Relaxed structures from a DFT study of an ordered monolayer of the carboxylic acid C12H25NO2 (R-COOH → RCOO* + H*, R = 11-aminoundecyl, H* on a surface anion) on bare anatase TiO2(101)

They can include metastable forms, forms that only their symmetry keeps from distorting, and reference structures, such as a clean host or a free molecule. Many lattices were held, and may come from another functional. Learned potentials proposed many of the starting structures, and made any amorphous part.

A slab (24 C, 50 H, 2 N, 52 O and 24 Ti atoms), relaxed in rev-vdW-DF2 with the first 18 atoms held:
152
Lattice="-9.4376 5.1237 0 -1.8875 -5.1237 0 0 0 48" pbc="T T F"
O -1.889 -3.598 1
O -7.552 1.525 1
O -3.777 1.525 1
O -7.552 -1.496 1.66
O -3.777 -1.496 1.66
O -9.44 3.627 1.66
Ti -5.664 -2.004 1.878
Ti -1.889 -2.004 1.878
Ti -7.551 3.12 1.878
Ti -1.89 -4.779 2.408
O -9.439 -0.04 2.402
O -5.664 -0.04 2.402
O -1.889 -0.04 2.402
Ti -7.552 0.345 2.408
Ti -3.777 0.345 2.408
O -5.664 -2.953 3.378
O -1.889 -2.953 3.378
O -7.552 2.171 3.378
O -7.555 -0.091 4.482
O -3.775 -0.09 4.471
O -9.436 5.031 4.487
Ti -1.884 -3.481 5.327
Ti -7.555 1.657 5.321
Ti -3.776 1.651 5.323
O -3.774 -3.059 5.393
O -9.438 2.071 5.395
O -5.667 2.07 5.394
O -5.667 -1.56 5.975
O -1.885 -1.558 5.986
O -7.551 3.561 5.992
Ti -7.551 -1.193 6.07
Ti -3.774 -1.196 6.062
Ti -9.442 3.933 6.093
O -1.874 -4.494 6.896
O -7.559 0.633 6.889
O -3.784 0.63 6.881
O -3.785 -1.581 8.011
O -7.545 -1.564 8.056
O -9.428 3.549 8.063
Ti -1.881 -4.904 8.837
Ti -3.776 0.225 8.816
Ti -7.554 0.256 8.808
O -1.89 0.616 8.906
O -5.666 0.653 8.924
O -9.433 0.619 8.969
O -1.877 -3.017 9.519
O -7.555 2.121 9.544
O -5.666 -3.03 9.571
Ti -3.773 -2.648 9.624
Ti -9.442 2.49 9.71
Ti -5.659 2.491 9.661
O -7.52 -0.777 10.429
O -3.8 -0.838 10.37
O -9.462 4.321 10.448
O -3.689 -3.016 11.55
O -5.747 2.182 11.626
O -9.43 2.137 11.661
Ti -3.74 -1.199 12.321
Ti -7.576 -1.076 12.317
O -9.453 -0.691 12.427
Ti -9.489 4.017 12.404
O -5.666 -0.77 12.486
O -1.888 -0.804 12.477
O -3.765 0.777 12.718
Ti -3.815 -3.919 13.243
O -7.523 0.661 13.249
Ti -5.564 1.066 13.161
O -1.931 -4.437 13.274
Ti -9.423 1.091 13.274
O -3.808 -2.228 13.9
O -9.42 2.92 13.999
O -5.737 2.892 13.966
H -7.513 -1.927 14.884
O -4.923 0.556 15.016
H -9.646 2.919 15.028
O -2.656 0.465 15.051
O -9.435 0.542 15.207
C -3.803 0.128 15.493
H -5.525 -2.007 15.989
C -9.687 1.162 16.319
O -9.888 2.407 16.387
H -3.108 -1.593 16.503
C -3.874 -0.815 16.668
C -5.261 -1.418 16.887
H -6.005 -0.604 16.965
H -0.466 -0.355 17.151
H -9.288 -0.658 17.362
H -5.227 1.727 17.516
H -3.545 -0.247 17.559
C -9.768 0.314 17.563
H -4.644 -3.156 18.025
C -11.228 0.08 17.994
C -5.343 -2.302 18.129
H -2.259 -4.072 18.236
H -9.218 0.824 18.373
C -4.872 2.306 18.391
H -7.446 -1.952 18.477
H -1.863 -1.772 18.698
H -4.995 -1.732 19.013
H -6.739 0.339 19.042
H -8.836 3.349 18.967
C -9.416 4.264 19.198
C -1.403 -1.269 19.569
H -4.292 0.593 19.587
C -4.987 1.453 19.654
H -2.011 -0.364 19.768
C -6.402 0.936 19.912
H -7.099 1.796 19.975
H -8.922 4.736 20.069
H -3.304 -3.205 20.263
H -4.647 2.043 20.527
H -8.263 -1.031 20.575
H -10.259 2.044 20.595
C -1.463 -2.194 20.785
C -2.875 -2.666 21.129
H -5.82 -0.763 21.121
C -6.518 0.095 21.183
H -3.526 -1.784 21.29
C -7.933 -0.422 21.439
H -8.633 0.437 21.482
H -1.024 -1.683 21.662
H -2.868 0.527 21.83
H -6.18 0.694 22.051
H -7.918 2.771 22.056
H -2.277 -4.446 22.2
C -2.932 -3.566 22.364
H -7.36 -2.101 22.685
C -8.067 -1.25 22.718
C -2.455 1.075 22.7
H -5.003 -3.175 22.861
C -7.602 3.362 22.938
H -8.307 4.212 23.002
H -2.507 -3.026 23.231
H -4.302 -0.906 23.334
H -9.468 1.535 23.55
H -7.755 -0.638 23.587
H -1.831 -0.681 23.817
C -2.521 0.177 23.936
H -7.05 1.655 24.138
C -3.935 -0.336 24.206
C -7.764 2.507 24.19
H -4.615 0.531 24.327
N -9.166 2.099 24.35
H -2.16 0.745 24.814
H -7.48 3.1 25.079
H -9.294 1.52 25.183
H -3.326 -2.07 25.339
C -4.03 -1.224 25.441
N -5.386 -1.783 25.574
H -6.071 -1.026 25.654
H -3.7 -0.644 26.33
H -5.466 -2.342 26.428

A slab (12 C, 25 H, 1 N, 34 O and 16 Ti atoms), relaxed in rev-vdW-DF2 with the first 12 atoms held:
88
Lattice="1.8875 5.1237 0 -7.5501 0 0 0 0 48" pbc="T T F"
O -3.777 1.525 1
O -0.002 1.525 1
O -5.664 3.627 1.66
O -1.889 3.627 1.66
Ti -3.776 3.12 1.878
Ti -0.001 3.12 1.878
Ti -3.777 0.345 2.408
Ti -0.002 0.345 2.408
O -3.777 5.083 2.402
O -0.002 5.083 2.402
O -3.776 2.171 3.378
O -0.001 2.171 3.378
O -5.666 5.032 4.486
O -1.886 5.036 4.478
Ti 0.004 1.644 5.335
Ti -3.782 1.661 5.312
O -5.664 2.068 5.4
O -1.889 2.074 5.389
O -3.778 3.569 5.973
O 0.002 3.564 6.002
Ti -5.665 3.943 6.088
Ti -1.887 3.925 6.062
O -3.777 0.641 6.884
O -0.006 0.629 6.894
O -1.914 3.552 8.026
O -5.629 3.557 8.065
Ti -3.795 0.263 8.783
Ti 0.011 0.217 8.865
O -5.662 0.641 8.945
O -1.894 0.625 8.929
O 0.005 2.129 9.483
O -3.779 2.095 9.608
Ti -1.873 2.469 9.622
Ti -5.668 2.518 9.702
O -1.91 4.305 10.371
O -5.677 4.332 10.458
O -5.799 2.143 11.632
O -1.729 2.154 11.595
Ti -1.94 4.067 12.236
Ti -5.674 3.94 12.506
O -3.801 4.35 12.483
O -0.019 4.366 12.555
O -3.786 0.818 12.712
Ti -1.913 1.104 13.154
Ti -5.657 1.175 13.266
O -0.012 0.695 13.361
O -2.047 2.962 13.943
O -5.603 2.858 14.003
H -2.848 3.103 14.488
O -2.592 0.62 15.036
O -4.859 0.43 15.054
C -3.695 0.208 15.542
H -0.653 2.9 15.84
C -0.614 3.449 16.794
H 0.378 3.93 16.831
C -1.72 4.517 16.809
H -0.054 0.708 16.929
H -2.708 4.059 16.979
H -3.44 0.102 17.645
H -6.365 1.572 17.845
C 0.128 1.246 17.88
H -1.84 2.113 17.962
C -0.789 2.467 17.952
H -5.107 3.597 18.108
H -0.634 2.99 18.917
C -4.89 4.166 19.034
H -3.825 4.457 18.969
H -1.157 0.011 19.104
C -0.089 0.304 19.065
H -4.54 1.414 19.279
H 0.11 0.854 20.007
H -3.185 2.252 20.038
C -4.25 1.985 20.184
C -5.088 3.262 20.252
H -6.157 3 20.363
H -2.002 4.372 20.368
H -2.495 0.035 21.117
H -4.827 3.825 21.17
C -1.675 4.918 21.275
C -4.383 1.077 21.408
H -1.389 2.223 21.478
H -5.449 0.828 21.563
H -4.065 1.632 22.313
N -0.992 2.766 22.251
C -1.786 3.983 22.475
H -2.861 3.782 22.679
H -1.012 2.158 23.073
H -1.384 4.488 23.372

A slab (12 C, 25 H, 1 N, 34 O and 16 Ti atoms), relaxed in rev-vdW-DF2 with the first 12 atoms held:
88
Lattice="1.8875 5.1237 0 -7.5501 0 0 0 0 48" pbc="T T F"
O -3.777 1.525 1
O -0.002 1.525 1
O -5.664 3.627 1.66
O -1.889 3.627 1.66
Ti -3.776 3.12 1.878
Ti -0.001 3.12 1.878
Ti -3.777 0.345 2.408
Ti -0.002 0.345 2.408
O -3.777 5.083 2.402
O -0.002 5.083 2.402
O -3.776 2.171 3.378
O -0.001 2.171 3.378
O -5.666 5.035 4.486
O -1.887 5.038 4.479
Ti 0.002 1.649 5.335
Ti -3.784 1.663 5.313
O -5.665 2.072 5.399
O -1.891 2.077 5.389
O -3.78 3.571 5.975
O 0 3.565 6.002
Ti -5.667 3.947 6.085
Ti -1.89 3.928 6.065
O -3.778 0.642 6.886
O -0.008 0.632 6.893
O -1.918 3.555 8.028
O -5.635 3.56 8.065
Ti -3.799 0.264 8.787
Ti 0.007 0.22 8.864
O -5.665 0.645 8.944
O -1.897 0.628 8.931
O 0.001 2.131 9.486
O -3.782 2.098 9.609
Ti -1.879 2.471 9.626
Ti -5.673 2.521 9.699
O -1.913 4.307 10.375
O -5.68 4.336 10.457
O -5.802 2.147 11.63
O -1.737 2.154 11.6
Ti -1.944 4.069 12.243
Ti -5.677 3.942 12.503
O -3.803 4.347 12.488
O -0.024 4.369 12.558
O -3.791 0.819 12.716
Ti -1.915 1.107 13.16
Ti -5.663 1.179 13.267
O -0.016 0.697 13.357
O -5.615 2.864 14.002
O -2.036 2.96 13.957
H -2.842 3.091 14.498
O -4.879 0.442 15.046
O -2.611 0.604 15.041
C -3.718 0.176 15.521
H -0.188 3.24 15.832
H -2.718 3.834 16.747
C -1.779 4.411 16.74
C -0.543 3.501 16.842
H -5.335 2.859 16.899
H 0.991 5.001 17.169
H -0.862 2.552 17.311
H -1.84 5.08 17.621
C 0.605 4.089 17.663
C -5.805 3.09 17.875
H -6.228 2.133 18.243
H -3.176 2.243 18.213
H -4.292 4.515 18.484
H 0.216 4.406 18.652
C -4.751 3.583 18.868
C -3.658 2.555 19.161
H -1.022 1.729 19.426
H -4.126 1.637 19.571
H -2.129 3.978 19.721
H -5.247 3.861 19.818
C -2.584 3.053 20.13
C -1.479 2.028 20.389
H -6.381 1.232 20.563
H -1.925 1.104 20.809
H 0.054 3.459 20.92
H -3.054 3.346 21.088
C -0.382 2.527 21.331
C -6.823 1.496 21.544
H -4.232 0.739 21.753
H -7.249 0.56 21.952
H -5.306 2.936 22.092
H -0.83 2.802 22.306
C -5.715 1.975 22.476
N -4.696 0.929 22.646
H -3.967 1.237 23.294
H -6.141 2.192 23.471

A slab (12 C, 25 H, 1 N, 34 O and 16 Ti atoms), relaxed in rev-vdW-DF2 with the first 12 atoms held:
88
Lattice="1.8875 5.1237 0 -7.5501 0 0 0 0 48" pbc="T T F"
O -3.777 1.525 1
O -0.002 1.525 1
O -5.664 3.627 1.66
O -1.889 3.627 1.66
Ti -3.776 3.12 1.878
Ti -0.001 3.12 1.878
Ti -3.777 0.345 2.408
Ti -0.002 0.345 2.408
O -3.777 5.083 2.402
O -0.002 5.083 2.402
O -3.776 2.171 3.378
O -0.001 2.171 3.378
O -5.662 5.037 4.477
O -1.892 5.033 4.487
Ti -3.772 1.644 5.336
Ti -0.009 1.663 5.311
O -5.665 2.074 5.389
O -1.89 2.069 5.399
O -3.774 3.565 6.002
O -0.005 3.569 5.973
Ti -5.663 3.926 6.06
Ti -1.891 3.944 6.089
O -3.779 0.629 6.896
O -0.003 0.64 6.883
O -5.692 3.552 8.022
O -1.859 3.557 8.068
Ti -0.021 0.264 8.781
Ti -3.765 0.212 8.868
O -5.669 0.624 8.927
O -1.887 0.638 8.948
O -3.771 2.127 9.484
O -0.004 2.094 9.607
Ti -5.649 2.469 9.616
Ti -1.895 2.514 9.708
O -5.676 4.305 10.366
O -1.896 4.328 10.464
O -2.031 2.137 11.637
O -5.508 2.156 11.591
Ti -5.704 4.08 12.233
Ti -1.895 3.933 12.51
O -0.017 4.33 12.493
O -3.783 4.384 12.552
O -0.015 0.822 12.711
Ti -5.685 1.126 13.152
Ti -1.886 1.165 13.274
O -3.78 0.686 13.363
O -5.725 2.991 13.94
O -1.83 2.843 14.01
H 1.04 3.123 14.511
O -6.425 0.752 15.011
O -1.103 0.353 15.085
C -7.462 0.191 15.519
H -3.432 3.747 15.876
H -5.91 3.481 16.568
C -5.312 4.4 16.702
C -3.821 4.093 16.849
H -1.516 2.677 17.055
H -3.287 5.037 17.065
H -3.894 2.077 17.645
H -5.725 4.887 17.605
C -3.461 3.062 17.914
C -1.94 2.94 18.044
H 0.551 1.774 18.332
H -1.526 3.938 18.296
H -1.812 0.913 18.791
H -3.898 3.338 18.893
C -1.479 1.928 19.09
C 0.036 1.926 19.303
H -5.039 0.647 19.513
H 0.355 2.932 19.644
H -5.494 4.996 19.967
H -1.979 2.135 20.055
C -7.04 0.872 20.305
C -5.523 0.842 20.49
H -1.186 4.686 20.661
H -5.17 1.845 20.804
H -3.53 3.926 21.205
H 0.016 1.038 21.282
C -3.161 4.926 21.507
C -1.64 4.887 21.651
H 0.751 3.655 21.864
H -3.152 0.755 21.966
H -1.535 2.842 22.347
H -5.513 0.013 22.49
C -1.147 3.841 22.646
N 0.317 3.891 22.762
H 0.65 3.199 23.437
H -1.57 4.057 23.643

A slab (12 C, 25 H, 1 N, 34 O and 16 Ti atoms), relaxed in rev-vdW-DF2 with the first 12 atoms held:
88
Lattice="1.8875 5.1237 0 -7.5501 0 0 0 0 48" pbc="T T F"
O -3.777 1.525 1
O -0.002 1.525 1
O -5.664 3.627 1.66
O -1.889 3.627 1.66
Ti -3.776 3.12 1.878
Ti -0.001 3.12 1.878
Ti -3.777 0.345 2.408
Ti -0.002 0.345 2.408
O -3.777 5.083 2.402
O -0.002 5.083 2.402
O -3.776 2.171 3.378
O -0.001 2.171 3.378
O -5.664 5.037 4.471
O -1.892 5.032 4.487
Ti -3.778 1.643 5.326
Ti -0.004 1.665 5.335
O -5.663 2.069 5.393
O -1.893 2.07 5.396
O -3.777 3.568 5.986
O -0.003 3.565 5.978
Ti -5.661 3.948 6.035
Ti -1.894 3.931 6.085
O -3.767 0.624 6.897
O -0.013 0.629 6.885
O -5.674 3.546 8.008
O -1.885 3.534 8.059
Ti -3.777 0.191 8.829
Ti -0.006 0.227 8.851
O -5.662 0.605 8.914
O -1.895 0.601 8.96
O -3.775 2.099 9.514
O -0.007 2.088 9.539
Ti -5.658 2.497 9.555
Ti -1.902 2.452 9.706
O -5.666 4.275 10.407
O -1.887 4.285 10.449
O -5.639 2.064 11.504
O -1.922 2.073 11.651
Ti -5.654 3.923 12.423
Ti -1.9 3.921 12.372
O -3.772 4.278 12.456
O -0.007 4.334 12.482
Ti -5.661 1.149 13.034
O -3.809 0.616 13.249
O 0.031 0.639 13.161
Ti -1.898 1.029 13.33
O -5.681 2.768 13.893
O -1.871 2.835 14.014
H -1.411 3.195 14.916
O -1.772 0.346 15.149
H -6.565 0.444 15.678
C 0.243 4.44 15.93
O -0.638 3.547 16.031
H -5.608 3.342 16.393
C -6.894 0.273 16.721
H -4.184 1.191 16.752
C 1.497 4.289 16.75
H 0.219 1.229 17.057
H -3.349 4.08 17.182
C -3.809 5 17.591
C -4.621 0.951 17.743
H 1.174 4.087 17.788
H -1.983 1.865 17.933
H -5.086 1.884 18.113
H -1.159 4.721 18.341
H -4.179 4.729 18.6
C -3.51 0.532 18.708
C -2.438 1.605 18.91
H 0.17 2.5 19.081
H -2.907 2.534 19.285
H -0.866 0.247 19.535
H -3.963 0.27 19.685
C -1.337 1.186 19.885
C -0.256 2.25 20.072
H -5.167 3.121 20.142
H -0.723 3.18 20.448
H -6.226 0.88 20.635
H -1.789 0.944 20.868
C -6.673 1.823 21.006
C -5.577 2.881 21.14
H -6.016 3.821 21.529
H -3.973 1.528 21.642
H 0.458 1.592 22.007
C -4.424 2.454 22.041
N -3.377 3.487 22.064
H -3.737 4.353 22.475
H -2.583 3.192 22.638
H -4.824 2.206 23.05
